DFT results

| Crystal | Space group | Theory | Lowest zone-center optical phonon frequency (negative if imaginary) [cm^-1] |
|---|---|---|---|
| Sc3Ir2Ni | P4/mmm | PET-OMat-S (machine-learned potential) | 76.24 |
| Pd4CuIn | C2/m | PET-MAD-S 1.6 (machine-learned potential) | 90.75 |
| PdAuSn6Sb2 | C2 | PET-MAD-S 1.6 (machine-learned potential) | 19.88 |
| FeAlGe | P4/nmm | PBEsol | 150.4 |
| ThIrBi | F-43m | PBEsol | 96.19 |
| FePd2Au | P4/mmm | EAM (force field) | 85.12 |
| CdAt2 | R-3m | rVV10 | 15.63 |
| Ag2CdSiS3Se | Cm | PBEsol | 33.95 |
| VRh2Pt | Ama2 | PET-OMat-S (machine-learned potential) | 59.45 |
| Ga3Al2As3Sb2 | Cm | PBEsol | 50.52 |
| PbSnSSe | Cm | PBEsol | 34.06 |
| Hg3STe2 | I-4m2 | Stillinger-Weber (force field) | 46.05 |